## CH₃OH on Ir(211)
rev-vdW-DF2 results
nearest surface Ir distance from adsorbate O: 2.21 Å
longest intra-adsorbate C-H bond length: 1.10 Å
C–O bond length in the adsorbate: 1.46 Å
O–H bond length in the adsorbate: 0.99 Å